First-principles data

1. ZnGa2P2I2, sheet: PBE in-plane ⟨Y<sub>2D</sub>⟩ 20.01 N/m
2. germanium carbide (GeC), 2D sheet: PBE+D3(BJ) in-plane ⟨Y<sub>2D</sub>⟩ 141.8 N/m
3. AlBP<sub>2</sub>, 2D sheet: revPBE+D3(BJ) in-plane ⟨Y<sub>2D</sub>⟩ 82.74 N/m
4. ZnAlGaP<sub>2</sub>I<sub>2</sub>, 2D sheet: PBE in-plane ⟨Y<sub>2D</sub>⟩ 20.48 N/m, ΔE<sub>mix</sub> vs. isostructural 2D ZnAl<sub>2</sub>P<sub>2</sub>I<sub>2</sub> and 2D ZnGa<sub>2</sub>P<sub>2</sub>I<sub>2</sub> -3.649 meV per atom
5. Al2Ga2TeSeS2, ultrathin sheet: MACE-MPA-0 (machine-learned potential) in-plane ⟨Y<sub>2D</sub>⟩ 49.29 N/m, ΔE<sub>mix</sub> vs. isostructural 2D Ga<sub>4</sub>TeSeS<sub>2</sub> and 2D Al<sub>4</sub>TeSeS<sub>2</sub> -26.48 meV per atom
6. bismuth(III) iodide (BiI<sub>3</sub>), 2D sheet: PET-OMat-S+D3(BJ) (machine-learned potential) in-plane ⟨Y<sub>2D</sub>⟩ 12.12 N/m
7. Mo<sub>3</sub>Se<sub>2</sub>S<sub>4</sub>, 2D sheet: PET-MAD-S 1.6 (machine-learned potential) in-plane ⟨Y<sub>2D</sub>⟩ 114.6 N/m
8. ordered HfSe<sub>0.5</sub>S<sub>1.5</sub>, 2D sheet: PBE in-plane ⟨Y<sub>2D</sub>⟩ 74.54 N/m
9. AlN, sheet: PBE+D3 in-plane ⟨Y<sub>2D</sub>⟩ 116.6 N/m
10. vanadium trichloride (VCl<sub>3</sub>), 2D sheet: SevenNet-l3i5 (machine-learned potential) in-plane ⟨Y<sub>2D</sub>⟩ 20.39 N/m
11. gallium monoselenide (GaSe), 2D sheet: r2SCAN+D4 in-plane ⟨Y<sub>2D</sub>⟩ 78.84 N/m
12. AlBN2, sheet: LDA in-plane ⟨Y<sub>2D</sub>⟩ 154.5 N/m
13. boron nitride (BN), 2D sheet: SevenNet-l3i5 (machine-learned potential) in-plane ⟨Y<sub>2D</sub>⟩ 241.4 N/m
14. ordered Sn<sub>0.25</sub>Ge<sub>0.75</sub>C, 2D sheet: PBE+D3(BJ) in-plane ⟨Y<sub>2D</sub>⟩ 127.7 N/m